δ-WN, +2% biaxial strain in (10-10), no Poisson relaxation
functional: DFT-HSE06
density of states within about 0.2 eV of the Fermi energy: 0.454 states/eV per atom
⟨v<sub>F</sub>⟩: 8.087 10⁵ m/s
strain-induced change in total energy: 24.82 meV/atom
average in-plane stress (σ<sub>xx</sub> + σ<sub>yy</sub>)/2 (tensile > 0): 18.78 GPa

VMo [P4/nmm, #129]
functional: DFT-r2SCAN
density of states within about 0.2 eV of the Fermi energy: 0.735 states/eV per atom
⟨v<sub>F</sub>⟩: 5.642 10⁵ m/s
unscreened plasma energy averaged over polarisation directions: 7.248 eV
intraband plasma frequency ω<sub>p</sub> (E ∥ ab): 7.345 eV
ω<sub>p</sub> ∥ c: 7.049 eV
direction-averaged ρλ: 6.496 10⁻¹⁶ Ω m²

Hf<sub>2</sub>GaBi<sub>3</sub> [P-4m2, #115]
functional: AM05
density of states within about 0.2 eV of the Fermi energy: 0.464 states/eV per atom

PdCu<sub>3</sub> [Pmm2, #25]
functional: HISS
density of states within about 0.2 eV of the Fermi energy: 0.219 states/eV per atom
⟨v<sub>F</sub>⟩: 9.892 10⁵ m/s

AlHf<sub>4</sub>N<sub>4</sub> [I4/m, #87]
functional: r2SCAN-L
density of states within about 0.2 eV of the Fermi energy: 0.453 states/eV per atom

ordered CaGa<sub>0.5</sub>Al<sub>0.5</sub> [Cmcm, #63]
functional: WC
density of states within about 0.2 eV of the Fermi energy: 0.671 states/eV per atom

NbTiMo<sub>4</sub> [Cmmm, #65]
functional: DFT-HSE06
density of states within about 0.2 eV of the Fermi energy: 0.468 states/eV per atom

ordered Sn<sub>0.875</sub>Ge<sub>0.125</sub> [I-42m, #121]
functional: SCAN+rVV10
density of states within about 0.2 eV of the Fermi energy: 0.481 states/eV per atom

Ti<sub>3</sub>Sn [I4/mmm, #139]
functional: DFT (LDA)
density of states within about 0.2 eV of the Fermi energy: 1.111 states/eV per atom
⟨v<sub>F</sub>⟩: 2.418 10⁵ m/s

Nb<sub>2</sub>CuCS<sub>2</sub> [P3m1, #156], -1.5% biaxial strain in (11-20), no Poisson relaxation
functional: TM
density of states within about 0.2 eV of the Fermi energy: 0.261 states/eV per atom

Cd<sub>3</sub>In [Pm-3m, #221]
functional: HSEsol
density of states within about 0.2 eV of the Fermi energy: 0.262 states/eV per atom
⟨v<sub>F</sub>⟩: 15.50 10⁵ m/s

VGeSb [I4mm], on the lattice of VGeAs
functional: SCAN
density of states within about 0.2 eV of the Fermi energy: 0.292 states/eV per atom
⟨v<sub>F</sub>⟩: 3.294 10⁵ m/s